| Formula | Case | Theory | Remark | Initial-state O 1s binding energy relative to the average for oxygen in the defect-free film [eV] | O 1s binding energy shift without final-state effects, relative to the same atom in the absence of the defect [eV] |
|---|---|---|---|---|---|
| melt-quenched amorphous InGaZnO₄ (quench rate 270 K/ps) | O atom (bonded to 1 In and 2 Ga; 3.91 Å from the defect) at interstitial H (charge -1; as H on metal; nearest metals Ga at 1.7 Å, In at 2.0 Å, In at 2.7 Å, Ga at 3.1 Å and Ga at 3.1 Å) | r2SCAN | not checked against measurements; a learned potential made the glass; usually not the lowest form at this charge; without the cell's charged background, about 0.2 eV higher per unit of positive charge; with the core hole its sign may differ | 0.10 | -0.03 |